Calculated properties

Crystal & Case & Functional & Remark & Franck–Condon energy E$_{FC}$ in final charge state +2, from the ground-state geometry of initial charge state +1 [eV] & Mean number of phonons emitted (Huang–Rhys factor) on relaxing in charge state +2 from the charge +1 geometry & Effective phonon frequency ħΩ for charge state +2 in the +2/+1 configuration coordinate diagram [meV] & Franck–Condon energy E$_{FC}$ in final charge state +1, from the ground-state geometry of initial charge state +2 [eV] & Mean number of phonons emitted (Huang–Rhys factor) on relaxing in charge state +1 from the charge +2 geometry & Effective phonon frequency ħΩ for charge state +1 in the +2/+1 configuration coordinate diagram [meV] \\
\hline
2H-AlN & vanadium on the aluminum site, μ$_{tot}$(q = +2) = 0 μB, μ$_{tot}$(q = +1) = 1 μB & HISS & such values missed their lab check & 0.87 & 9.6 & 86 & 0.90 & 10 & 83 \\